Simulation summary

Al0.25Ga0.75N with Si3N4 films on its polar faces, model's only N atom bonded to two Si, one Al and one H in the amorphous Si3N4 in a stack
functional: PBEsol on HSE06 geometries
remark: atoms' shifts narrowly missed their lab check; one small model of the interface; includes this model's interface dipole
initial-state N 1s binding-energy shift (relative to the mean line inside the Al0.25Ga0.75N): 0.67 eV